Calculated properties

As3Se4, sheet by r²SCAN+SOC → vacuum work function 4.5 eV
TaTcIrAl in F-43m, (110) surface, 13.1 Å film by rev-vdW-DF2 → vacuum work function 4.9 eV
Nb8Ru intermetallic, (101)-oriented slab, approx. thickness: 9 Å, orientation: {310} (parent cubic basis) by HSEsol (remark: doubtful: this k-mesh is coarse for a metal) → vacuum work function 3.6 eV
RhPt2Al4 intermetallic in R-3m, no. 166, (10-11) face, 10.8 Å thick by TM → vacuum work function 4.0 eV
V5Mo2 in C2/m, (100) surface, 4.5 Å film by vdW-DF2 → vacuum work function 4.0 eV
HfPdNi intermetallic in I4mm, no. 107, (110) face, 9.3 Å thick by r2SCAN meta-GGA → vacuum work function 4.2 eV
(100)-oriented aluminum arsenate surface in P21, no. 4, 8.9 Å thick by optPBE-vdW (remark: doubtful: a missing or small moment may come from starting with too little spin, or none) → vacuum work function 7.5 eV
TaWO4 (tantalum tungsten oxide) in Cm, no. 8, two-dimensional crystal, 1-layer-thick film by v2-sregTM → vacuum work function 7.3 eV
Y3Cu2Zn4 intermetallic in C2/m, no. 12, (001) face, 15.1 Å thick by r2SCAN meta-GGA → vacuum work function 3.1 eV
Ti3Nb2Al2 intermetallic in R-3m, no. 166, (0001) face, 6.7 Å thick by AM05 → vacuum work function 2.9 eV
Nb6Mn5Ru intermetallic in Immm, no. 71, (001) face, 6.5 Å thick by MS-B86bl → vacuum work function 4.2 eV
Ti4AgZn intermetallic in P4/mmm, no. 123, (110) face, 8.3 Å thick by r2SCAN meta-GGA → vacuum work function 4.2 eV